Simulation summary

- LaCu2Si2 (I4/mmm), (102) surface: r2SCAN work function φ 3.3 eV
- ThNiCu₂ (#166), (112̄0) facet, treated as non-magnetic: r2SCAN work function φ 3.8 eV
- WAl₃ (#12), (203̄) facet: r2SCAN work function φ 3.9 eV
- Heusler ScPt₂Al, (111) facet: r2SCAN work function φ 4.6 eV
- RbCuAu₄ (#65), (110) facet: r2SCAN work function φ 2.8 eV
- Ti₂RuCu₂ (#139), (110) facet: r2SCAN work function φ 4.6 eV
- NbNi6Al (P4/mmm), (112) surface, no spin: r2SCAN work function φ 5.0 eV
- Y2OsIr3 (R-3m), (21-31) surface: r2SCAN work function φ 3.6 eV
- TaGaSi (Cmcm), (111) surface: r2SCAN work function φ 4.3 eV
- ScOs₃Be₂Al₆ (#191), (202̄1) facet: r2SCAN work function φ 4.4 eV
- HfPt2 (Fm-3m), (331) surface: r2SCAN work function φ 4.7 eV
- RhTe (P63/mmc), (20-21) surface: r²SCAN+rVV10 work function φ 4.8 eV
- FeSi (#62), (010) facet: r2SCAN work function φ 4.5 eV
- RaNi₂P₄ (#71), (121) facet, treated as non-magnetic: r2SCAN work function φ 3.7 eV
- Ba₅As₃ (#193), (0001) facet: r²SCAN+rVV10 work function φ 1.8 eV
- TbCrSi (#62), (101) facet: r2SCAN work function φ 3.0 eV
- Co₂Ge₃ (#15), (100) facet: r2SCAN work function φ 4.6 eV
- ScRu₂Ga (#225), (210) facet: r2SCAN work function φ 4.0 eV
- BaSrIr (#11), (104̄) facet: r²SCAN+rVV10 work function φ 2.5 eV
- Ti3Bi (I4/mmm), (112) surface: PBEsol work function φ 4.0 eV
- RhAuAl2 (Cmme), (112) surface: r2SCAN work function φ 4.7 eV
- Ti₃BN (#11), (001) facet: r2SCAN work function φ 3.2 eV
- HfRe (Pm-3m), (211) surface: PBEsol work function φ 4.0 eV
- Y₂Pd (#140), (110) facet: r2SCAN work function φ 3.1 eV